Relaxed structures from a DFT study of the Zr vacancy at the prismatic ⟨a⟩ edge dislocation in Zr (P63/mmc)

They can include metastable forms and reference structures, such as a clean host or a free molecule. Learned potentials proposed many of the starting structures, and made any amorphous part.

The defect in the dipole's cell (Zr647), relaxed in PBEsol with the first 418 atoms held:
647
Lattice="42.8226 0 0 1.4974 33.2304 0 0 0 10.2462" pbc="T T T"
Zr 25.672 1.623 0.001
Zr 35.514 1.585 0.002
Zr 22.397 1.718 0.001
Zr 38.797 1.658 0.001
Zr 19.105 1.843 0.001
Zr 42.098 1.768 0.001
Zr 2.595 1.905 0.001
Zr 5.899 1.98 0.001
Zr 9.207 1.999 0
Zr 12.515 1.992 0
Zr 15.815 1.95 0.001
Zr 27.325 4.314 0.002
Zr 30.59 4.271 0.002
Zr 33.858 4.281 0.002
Zr 37.131 4.336 0.002
Zr 24.057 4.397 0.002
Zr 40.414 4.427 0.001
Zr 20.778 4.509 0.001
Zr 0.894 4.551 0.001
Zr 17.471 4.646 0.001
Zr 4.231 4.682 0.001
Zr 7.544 4.727 0
Zr 10.853 4.735 0
Zr 14.162 4.714 0.001
Zr 28.981 7.032 0.002
Zr 32.212 7.011 0.002
Zr 35.45 7.041 0.002
Zr 25.745 7.098 0.002
Zr 38.702 7.116 0.001
Zr 22.488 7.199 0.002
Zr 41.988 7.227 0.001
Zr 19.185 7.325 0.002
Zr 2.51 7.369 0
Zr 5.886 7.537 -0.001
Zr 15.815 7.493 0.002
Zr 9.193 7.571 0
Zr 12.492 7.559 0
Zr 27.467 9.833 0.002
Zr 30.615 9.784 0.002
Zr 33.768 9.786 0.002
Zr 36.917 9.84 0.002
Zr 24.33 9.92 0.002
Zr 40.05 9.937 0.001
Zr 21.213 10.041 0.002
Zr 43.151 10.082 0
Zr 18.153 10.219 0.001
Zr 3.355 10.304 0
Zr 6.324 10.525 0
Zr 15.158 10.459 0
Zr 9.267 10.57 -0.001
Zr 12.204 10.558 0.001
Zr 22.896 12.801 0.002
Zr 41.447 12.831 0.001
Zr 1.659 13.036 0
Zr 19.847 12.976 0.001
Zr 4.687 13.236 0
Zr 16.818 13.181 0.001
Zr 7.727 13.33 0
Zr 10.751 13.344 0
Zr 13.777 13.309 0.001
Zr 21.46 15.733 0.001
Zr 18.414 15.911 0.001
Zr 3.085 15.954 0
Zr 15.351 16.044 0
Zr 6.154 16.076 0
Zr 9.221 16.135 0
Zr 12.281 16.124 0
Zr 19.999 18.65 0.001
Zr 4.565 18.797 0
Zr 16.923 18.771 0
Zr 7.654 18.88 0
Zr 10.747 18.906 0
Zr 13.839 18.861 0
Zr 2.952 21.513 0.001
Zr 18.519 21.497 0
Zr 6.061 21.604 0
Zr 12.302 21.647 0
Zr 15.416 21.59 0
Zr 9.18 21.653 0
Zr 4.434 24.31 0.001
Zr 17.028 24.303 0
Zr 7.579 24.374 0
Zr 10.735 24.395 0
Zr 13.888 24.37 0
Zr 2.624 26.989 0.001
Zr 18.805 26.991 0
Zr 5.873 27.066 0.001
Zr 9.109 27.109 0
Zr 12.341 27.111 0
Zr 15.57 27.069 0
Zr 20.538 29.638 0
Zr 43.692 29.613 0.001
Zr 4.163 29.723 0.001
Zr 17.263 29.738 0
Zr 7.441 29.791 0
Zr 10.717 29.817 0
Zr 13.992 29.8 0
Zr 41.984 32.232 0.001
Zr 22.217 32.285 0.001
Zr 2.478 32.367 0.001
Zr 18.929 32.405 0.001
Zr 5.774 32.464 0.001
Zr 9.064 32.509 0
Zr 12.359 32.514 0
Zr 15.648 32.483 0.001
Zr 24.01 0.812 2.562
Zr 37.167 0.782 2.563
Zr 20.722 0.927 2.562
Zr 40.465 0.885 2.563
Zr 0.959 1.019 2.562
Zr 17.437 1.04 2.562
Zr 4.252 1.104 2.562
Zr 7.548 1.144 2.562
Zr 10.858 1.146 2.562
Zr 14.158 1.115 2.562
Zr 28.945 3.427 2.563
Zr 32.221 3.416 2.563
Zr 35.497 3.45 2.563
Zr 25.674 3.481 2.563
Zr 38.778 3.525 2.563
Zr 22.4 3.577 2.563
Zr 42.074 3.641 2.563
Zr 19.111 3.702 2.562
Zr 2.565 3.772 2.562
Zr 5.868 3.815 2.562
Zr 9.192 3.811 2.562
Zr 12.52 3.81 2.562
Zr 15.829 3.793 2.562
Zr 30.59 6.118 2.563
Zr 33.822 6.127 2.563
Zr 24.126 6.227 2.563
Zr 27.36 6.154 2.563
Zr 37.06 6.177 2.563
Zr 20.871 6.325 2.563
Zr 40.314 6.259 2.563
Zr 0.78 6.364 2.562
Zr 4.149 6.444 2.561
Zr 7.514 6.436 2.561
Zr 10.855 6.436 2.562
Zr 14.204 6.439 2.563
Zr 17.565 6.43 2.563
Zr 32.183 8.837 2.564
Zr 25.886 8.916 2.563
Zr 29.029 8.854 2.564
Zr 35.339 8.866 2.564
Zr 38.481 8.937 2.563
Zr 22.765 9.011 2.563
Zr 41.598 9.038 2.562
Zr 19.672 9.122 2.563
Zr 1.852 9.156 2.561
Zr 7.788 9.242 2.561
Zr 10.742 9.245 2.56
Zr 13.693 9.245 2.559
Zr 4.849 9.253 2.56
Zr 16.643 9.253 2.563
Zr 24.39 11.719 2.563
Zr 39.957 11.738 2.563
Zr 21.299 11.835 2.563
Zr 43.042 11.869 2.562
Zr 3.256 12.031 2.561
Zr 18.245 11.991 2.562
Zr 6.252 12.135 2.561
Zr 9.245 12.12 2.561
Zr 12.247 12.128 2.562
Zr 15.234 12.129 2.562
Zr 22.905 14.56 2.562
Zr 19.847 14.716 2.562
Zr 1.649 14.751 2.562
Zr 4.686 14.91 2.562
Zr 16.806 14.877 2.562
Zr 7.721 14.977 2.562
Zr 10.741 14.984 2.562
Zr 13.764 14.97 2.562
Zr 18.396 17.64 2.562
Zr 3.083 17.668 2.562
Zr 6.146 17.778 2.561
Zr 9.209 17.829 2.561
Zr 12.265 17.821 2.561
Zr 15.333 17.754 2.562
Zr 20.008 20.408 2.561
Zr 16.929 20.532 2.562
Zr 4.534 20.555 2.562
Zr 7.631 20.631 2.562
Zr 13.832 20.615 2.561
Zr 10.731 20.654 2.562
Zr 2.863 23.314 2.562
Zr 18.584 23.295 2.561
Zr 6 23.404 2.562
Zr 12.303 23.443 2.561
Zr 15.45 23.387 2.561
Zr 9.15 23.45 2.561
Zr 4.234 26.131 2.562
Zr 17.187 26.119 2.561
Zr 7.483 26.199 2.562
Zr 10.718 26.221 2.562
Zr 13.95 26.192 2.561
Zr 2.528 28.824 2.562
Zr 18.88 28.819 2.561
Zr 5.808 28.908 2.562
Zr 15.611 28.906 2.561
Zr 9.079 28.956 2.562
Zr 12.346 28.957 2.561
Zr 20.542 31.496 2.562
Zr 43.67 31.486 2.562
Zr 4.143 31.59 2.562
Zr 17.265 31.596 2.562
Zr 7.425 31.656 2.562
Zr 10.708 31.683 2.562
Zr 13.991 31.662 2.562
Zr 25.672 1.623 5.125
Zr 35.515 1.585 5.125
Zr 22.397 1.718 5.124
Zr 38.797 1.658 5.125
Zr 19.105 1.843 5.124
Zr 42.098 1.768 5.124
Zr 2.595 1.905 5.124
Zr 5.899 1.98 5.124
Zr 9.207 1.999 5.123
Zr 12.515 1.992 5.123
Zr 15.815 1.95 5.124
Zr 27.325 4.314 5.125
Zr 30.59 4.271 5.125
Zr 33.857 4.28 5.125
Zr 37.131 4.336 5.125
Zr 24.057 4.397 5.125
Zr 40.414 4.427 5.124
Zr 20.778 4.509 5.124
Zr 0.894 4.551 5.124
Zr 17.471 4.646 5.124
Zr 4.231 4.682 5.124
Zr 7.544 4.728 5.123
Zr 10.853 4.735 5.123
Zr 14.162 4.714 5.124
Zr 28.981 7.032 5.125
Zr 32.212 7.011 5.125
Zr 35.45 7.041 5.125
Zr 25.745 7.098 5.125
Zr 38.702 7.116 5.125
Zr 22.489 7.199 5.125
Zr 41.988 7.227 5.124
Zr 19.185 7.325 5.125
Zr 2.51 7.369 5.123
Zr 5.886 7.537 5.122
Zr 15.815 7.493 5.125
Zr 9.193 7.571 5.123
Zr 12.492 7.559 5.123
Zr 27.467 9.833 5.125
Zr 30.615 9.784 5.125
Zr 33.768 9.786 5.125
Zr 36.917 9.84 5.125
Zr 24.33 9.92 5.125
Zr 40.05 9.937 5.124
Zr 21.213 10.041 5.125
Zr 43.151 10.082 5.123
Zr 18.153 10.219 5.124
Zr 3.355 10.304 5.123
Zr 6.324 10.525 5.123
Zr 15.158 10.459 5.123
Zr 9.267 10.57 5.123
Zr 12.204 10.558 5.124
Zr 22.896 12.801 5.125
Zr 41.447 12.831 5.124
Zr 1.659 13.036 5.123
Zr 19.847 12.975 5.125
Zr 4.687 13.236 5.123
Zr 16.818 13.181 5.124
Zr 7.727 13.33 5.123
Zr 10.75 13.344 5.123
Zr 13.776 13.309 5.124
Zr 21.46 15.733 5.124
Zr 18.414 15.911 5.124
Zr 3.085 15.954 5.123
Zr 15.351 16.044 5.124
Zr 6.154 16.076 5.123
Zr 9.221 16.135 5.123
Zr 12.281 16.124 5.123
Zr 19.999 18.65 5.124
Zr 4.565 18.797 5.123
Zr 16.923 18.771 5.124
Zr 7.654 18.88 5.123
Zr 10.747 18.906 5.123
Zr 13.839 18.861 5.123
Zr 2.952 21.513 5.124
Zr 18.519 21.497 5.123
Zr 6.061 21.604 5.123
Zr 12.302 21.647 5.123
Zr 15.416 21.59 5.123
Zr 9.18 21.653 5.123
Zr 4.434 24.31 5.124
Zr 17.028 24.303 5.123
Zr 7.579 24.374 5.123
Zr 10.735 24.395 5.123
Zr 13.888 24.37 5.123
Zr 2.624 26.989 5.124
Zr 18.805 26.991 5.123
Zr 5.873 27.066 5.124
Zr 9.109 27.109 5.123
Zr 12.341 27.111 5.123
Zr 15.57 27.069 5.123
Zr 20.538 29.638 5.123
Zr 43.693 29.613 5.124
Zr 4.163 29.723 5.124
Zr 17.263 29.738 5.123
Zr 7.441 29.791 5.123
Zr 10.717 29.817 5.123
Zr 13.992 29.8 5.123
Zr 41.984 32.232 5.124
Zr 22.217 32.285 5.124
Zr 2.478 32.367 5.124
Zr 18.929 32.405 5.124
Zr 5.774 32.464 5.124
Zr 9.064 32.509 5.124
Zr 12.359 32.514 5.123
Zr 15.648 32.483 5.124
Zr 24.01 0.812 7.685
Zr 37.167 0.782 7.686
Zr 20.722 0.927 7.685
Zr 40.465 0.885 7.686
Zr 0.959 1.019 7.685
Zr 17.437 1.04 7.685
Zr 4.252 1.104 7.685
Zr 7.547 1.144 7.685
Zr 10.857 1.146 7.685
Zr 14.158 1.115 7.685
Zr 28.945 3.427 7.686
Zr 32.221 3.416 7.686
Zr 35.497 3.45 7.686
Zr 25.674 3.481 7.686
Zr 38.778 3.526 7.686
Zr 22.4 3.577 7.686
Zr 42.074 3.641 7.686
Zr 19.111 3.702 7.685
Zr 2.565 3.772 7.686
Zr 5.868 3.815 7.685
Zr 9.192 3.811 7.685
Zr 12.52 3.81 7.685
Zr 15.829 3.793 7.685
Zr 30.59 6.118 7.686
Zr 33.822 6.127 7.686
Zr 24.126 6.227 7.686
Zr 27.36 6.154 7.686
Zr 37.06 6.177 7.686
Zr 20.871 6.325 7.686
Zr 40.314 6.259 7.686
Zr 0.78 6.364 7.685
Zr 4.149 6.444 7.684
Zr 7.513 6.436 7.684
Zr 10.855 6.436 7.685
Zr 14.203 6.439 7.686
Zr 17.565 6.43 7.686
Zr 32.183 8.837 7.687
Zr 25.886 8.916 7.686
Zr 29.029 8.854 7.687
Zr 35.339 8.866 7.687
Zr 38.481 8.937 7.686
Zr 22.765 9.011 7.686
Zr 41.598 9.038 7.685
Zr 19.672 9.122 7.686
Zr 1.852 9.156 7.684
Zr 7.788 9.242 7.684
Zr 10.742 9.245 7.683
Zr 13.693 9.245 7.682
Zr 4.849 9.253 7.683
Zr 16.643 9.253 7.686
Zr 24.39 11.719 7.686
Zr 39.957 11.738 7.686
Zr 21.299 11.835 7.686
Zr 43.042 11.869 7.685
Zr 3.256 12.031 7.684
Zr 18.245 11.991 7.685
Zr 6.252 12.135 7.684
Zr 9.245 12.12 7.684
Zr 12.247 12.129 7.685
Zr 15.234 12.129 7.685
Zr 22.905 14.56 7.686
Zr 19.847 14.716 7.685
Zr 1.649 14.751 7.685
Zr 4.686 14.91 7.685
Zr 16.806 14.877 7.685
Zr 7.721 14.977 7.685
Zr 10.741 14.984 7.685
Zr 13.764 14.969 7.685
Zr 18.396 17.64 7.685
Zr 3.083 17.668 7.685
Zr 6.146 17.778 7.684
Zr 9.209 17.829 7.684
Zr 12.265 17.821 7.684
Zr 15.333 17.754 7.685
Zr 20.008 20.408 7.684
Zr 16.929 20.532 7.684
Zr 4.534 20.555 7.685
Zr 7.631 20.631 7.685
Zr 13.832 20.615 7.684
Zr 10.731 20.654 7.685
Zr 2.863 23.314 7.685
Zr 18.584 23.295 7.684
Zr 6 23.404 7.685
Zr 12.303 23.443 7.684
Zr 15.45 23.387 7.684
Zr 9.15 23.45 7.684
Zr 4.234 26.131 7.685
Zr 17.187 26.119 7.684
Zr 7.483 26.199 7.685
Zr 10.719 26.221 7.684
Zr 13.95 26.192 7.684
Zr 2.528 28.824 7.685
Zr 18.88 28.819 7.685
Zr 5.808 28.908 7.685
Zr 15.611 28.906 7.684
Zr 9.079 28.956 7.684
Zr 12.346 28.957 7.685
Zr 20.542 31.496 7.685
Zr 43.67 31.486 7.686
Zr 4.143 31.59 7.685
Zr 17.265 31.596 7.685
Zr 7.425 31.656 7.685
Zr 10.708 31.683 7.685
Zr 13.991 31.662 7.685
Zr 32.235 1.546 0
Zr 28.947 1.56 0
Zr 32.177 12.569 0
Zr 35.279 12.609 -0.001
Zr 25.98 12.69 0.001
Zr 38.373 12.7 0.001
Zr 27.576 15.471 -0.001
Zr 24.508 15.575 0.005
Zr 39.812 15.598 0.004
Zr 42.86 15.776 0.004
Zr 26.103 18.334 0.025
Zr 29.157 18.25 0.008
Zr 35.145 18.251 0.005
Zr 38.197 18.346 0.025
Zr 41.244 18.512 0
Zr 27.681 21.081 0.04
Zr 36.596 21.093 0.047
Zr 21.61 21.372 0.001
Zr 42.673 21.389 0.001
Zr 23.297 24.09 0.024
Zr 40.965 24.097 0.027
Zr 1.28 24.207 0.001
Zr 20.172 24.2 -0.001
Zr 28.773 26.777 0.022
Zr 32.1 26.821 0.025
Zr 35.433 26.776 0.023
Zr 22.075 26.879 0.015
Zr 42.164 26.872 0.017
Zr 27.105 29.414 0.011
Zr 37.094 29.397 0.011
Zr 23.829 29.496 0
Zr 40.381 29.465 0.001
Zr 28.778 32.108 0.002
Zr 35.406 32.088 0.002
Zr 38.69 32.135 0.004
Zr 25.502 32.172 0.003
Zr 26.348 23.92 0.106
Zr 37.913 23.924 0.109
Zr 30.643 21.22 0.158
Zr 33.632 21.221 0.16
Zr 27.292 0.739 2.563
Zr 30.582 0.716 2.563
Zr 33.875 0.725 2.563
Zr 27.491 11.628 2.563
Zr 30.607 11.573 2.563
Zr 33.735 11.577 2.563
Zr 36.853 11.64 2.563
Zr 29.066 14.346 2.563
Zr 32.158 14.302 2.563
Zr 25.985 14.449 2.563
Zr 35.252 14.351 2.563
Zr 38.336 14.461 2.563
Zr 41.412 14.594 2.563
Zr 30.628 17.051 2.563
Zr 33.668 17.052 2.562
Zr 27.565 17.172 2.563
Zr 36.732 17.177 2.562
Zr 24.493 17.324 2.562
Zr 39.803 17.343 2.563
Zr 21.448 17.49 2.562
Zr 42.851 17.524 2.562
Zr 32.139 19.762 2.562
Zr 29.141 19.886 2.563
Zr 35.137 19.883 2.563
Zr 26.126 20.111 2.562
Zr 38.149 20.122 2.563
Zr 23.095 20.247 2.562
Zr 41.176 20.272 2.563
Zr 1.433 20.441 2.563
Zr 32.13 22.706 2.563
Zr 28.356 22.777 2.563
Zr 35.864 22.789 2.562
Zr 24.915 22.934 2.562
Zr 39.337 22.941 2.563
Zr 21.755 23.162 2.561
Zr 42.502 23.182 2.563
Zr 30.493 25.55 2.562
Zr 33.728 25.553 2.562
Zr 27.16 25.748 2.562
Zr 37.058 25.754 2.563
Zr 23.817 25.876 2.562
Zr 40.404 25.887 2.563
Zr 20.456 26.004 2.561
Zr 43.783 26.018 2.562
Zr 28.831 28.495 2.563
Zr 32.092 28.479 2.563
Zr 35.356 28.496 2.563
Zr 25.481 28.555 2.562
Zr 38.715 28.552 2.563
Zr 22.162 28.708 2.561
Zr 42.054 28.711 2.563
Zr 30.437 31.234 2.563
Zr 33.728 31.231 2.563
Zr 37.032 31.249 2.563
Zr 27.141 31.262 2.563
Zr 40.343 31.341 2.562
Zr 23.843 31.363 2.562
Zr 30.643 21.219 4.967
Zr 33.631 21.222 4.965
Zr 26.348 23.92 5.019
Zr 37.913 23.925 5.018
Zr 32.234 1.546 5.127
Zr 28.946 1.56 5.126
Zr 29.076 12.606 5.127
Zr 32.177 12.569 5.126
Zr 35.279 12.609 5.127
Zr 25.98 12.69 5.125
Zr 38.373 12.7 5.125
Zr 30.641 15.399 5.132
Zr 33.686 15.399 5.131
Zr 27.576 15.472 5.127
Zr 36.749 15.477 5.127
Zr 24.508 15.575 5.121
Zr 39.812 15.598 5.122
Zr 42.86 15.775 5.12
Zr 29.157 18.25 5.119
Zr 32.152 18.242 5.144
Zr 26.103 18.333 5.1
Zr 35.145 18.251 5.12
Zr 38.196 18.346 5.1
Zr 23.057 18.488 5.127
Zr 41.244 18.512 5.125
Zr 1.485 18.679 5.128
Zr 27.681 21.082 5.086
Zr 36.595 21.093 5.079
Zr 21.61 21.372 5.122
Zr 42.673 21.389 5.125
Zr 23.297 24.09 5.1
Zr 40.966 24.097 5.099
Zr 1.28 24.207 5.124
Zr 20.172 24.201 5.123
Zr 25.396 26.749 5.135
Zr 38.819 26.743 5.135
Zr 28.773 26.776 5.103
Zr 32.101 26.821 5.1
Zr 35.433 26.776 5.103
Zr 22.074 26.879 5.109
Zr 42.164 26.872 5.109
Zr 27.105 29.414 5.114
Zr 30.418 29.429 5.134
Zr 33.772 29.424 5.134
Zr 37.095 29.397 5.115
Zr 23.829 29.496 5.124
Zr 40.382 29.465 5.124
Zr 28.777 32.108 5.124
Zr 32.089 32.082 5.13
Zr 35.406 32.088 5.124
Zr 38.69 32.135 5.122
Zr 25.502 32.172 5.122
Zr 24.66 21.214 5.157
Zr 39.617 21.228 5.16
Zr 32.13 24.064 5.248
Zr 29.195 24.009 5.294
Zr 35.066 24.012 5.299
Zr 27.279 0.742 7.686
Zr 30.582 0.721 7.686
Zr 33.889 0.728 7.686
Zr 27.492 11.629 7.686
Zr 30.609 11.575 7.686
Zr 33.733 11.58 7.686
Zr 36.852 11.641 7.686
Zr 32.159 14.308 7.686
Zr 29.061 14.357 7.686
Zr 35.257 14.362 7.686
Zr 25.979 14.451 7.686
Zr 38.342 14.463 7.686
Zr 41.416 14.589 7.686
Zr 30.617 17.111 7.686
Zr 33.678 17.11 7.685
Zr 27.559 17.192 7.686
Zr 36.738 17.197 7.686
Zr 24.501 17.298 7.686
Zr 39.797 17.318 7.686
Zr 21.445 17.474 7.685
Zr 42.852 17.503 7.685
Zr 29.169 19.901 7.686
Zr 32.139 19.937 7.685
Zr 35.107 19.903 7.686
Zr 26.111 19.998 7.685
Zr 38.163 20.009 7.686
Zr 23.056 20.24 7.685
Zr 41.22 20.259 7.686
Zr 1.445 20.45 7.686
Zr 27.695 22.661 7.686
Zr 30.659 22.671 7.686
Zr 33.607 22.672 7.686
Zr 36.572 22.653 7.685
Zr 24.805 23.054 7.685
Zr 39.455 23.063 7.686
Zr 21.737 23.17 7.684
Zr 42.521 23.194 7.686
Zr 27.163 25.651 7.685
Zr 37.053 25.652 7.686
Zr 30.456 25.754 7.686
Zr 33.754 25.756 7.686
Zr 23.702 25.898 7.685
Zr 40.522 25.909 7.686
Zr 20.439 26.019 7.684
Zr 43.798 26.034 7.685
Zr 28.738 28.514 7.686
Zr 32.092 28.544 7.686
Zr 35.449 28.513 7.686
Zr 38.733 28.549 7.686
Zr 25.464 28.554 7.685
Zr 22.15 28.701 7.685
Zr 42.065 28.704 7.686
Zr 27.114 31.263 7.686
Zr 30.412 31.257 7.686
Zr 33.756 31.254 7.686
Zr 37.06 31.251 7.686
Zr 40.351 31.344 7.686
Zr 23.834 31.366 7.685
Zr 29.196 24.01 10.079
Zr 35.068 24.011 10.069
Zr 32.132 24.064 10.125
Zr 29.076 12.606 10.245
Zr 30.64 15.399 10.24
Zr 33.686 15.399 10.24
Zr 36.749 15.477 10.245
Zr 32.151 18.243 10.226
Zr 23.057 18.488 10.244
Zr 1.485 18.679 10.243
Zr 24.66 21.213 10.213
Zr 39.618 21.228 10.213
Zr 25.397 26.749 10.236
Zr 38.82 26.743 10.237
Zr 30.418 29.429 10.238
Zr 33.772 29.423 10.238
Zr 32.089 32.082 10.242
